Simulation summary

formula  case  functional  remark  internuclear distance of the oxygen-silicon bond [Å]  d(O–Zr_ads) [Å]
amorphous SiO2 surface with OH at an areal density of 4.1 nm⁻²  surface O atom (bonded to Si, and to Zr of the adsorbate; 0.2 Å below the adsorbate-free surface's top heavy atom; one of 3 alike) beside the adsorbed product of the step O-H* + (O)2Zr(NMe2)2* → (O)3Zr(NMe2)* + HNMe2 (earlier: Zr(NMe2)4 binds at O-H and loses NMe2 as HNMe2, then the grafted group loses NMe2 as HNMe2 to another O-H), adsorbed at a surface density of 0.69 × 10¹⁴ per cm²  r²SCAN+rVV10  one small patch, and a learned potential made the glass; the surface is metastable, as it has a lower form; the product may have lower forms  1.59  2.09